Simulation summary

Formula; Space group; Theory; Average QTAIM atomic volume of Pt [Å^3]; Average QTAIM atomic volume of Hg [Å^3]; Average QTAIM atomic volume of P [Å^3]
Hg1 P1 Pt5; #123; r²SCAN; 17.0; 15.8; 10.6